Crystal; Functional; Remark; Enthalpy barrier at 298 K with respect to the free reactants on the singlet potential energy surface [kJ/mol]
bimolecular gas-phase exchange GeH4 + Al(CH3)3 → GeH3CH3 + AlH(CH3)2; PW6B95-D3(BJ)//ωB97X-D3(BJ); not checked against measurements; 103.2